With r²SCAN, we obtain for Mg on Al's site at the Sb core of the 30° Shockley partial in AlSb (F-43m) (Burgers vector 1/6⟨112⟩, line along ⟨110⟩, glide plane (111), core structure: glide set, with its core atoms paired along the line, one defect per 17.5 Å of line) a dNN(Mg), bulk, q = -1 of 2.76 Å and a q_Löwdin(Mg), bulk, defect charge -1 of 1.36 e. With r²SCAN, we obtain for Mg_i at the core of the undissociated screw dislocation in boron nitride (F-43m, cubic) (1/2⟨110⟩ Burgers vector, ⟨110⟩ line direction, most stable core configuration found, defect spacing 10.2 Å along the line) a dNN(Mg), bulk, q = +2 of 1.82 Å and a q_Löwdin(Mg), bulk, defect charge +2 of 1.81 e.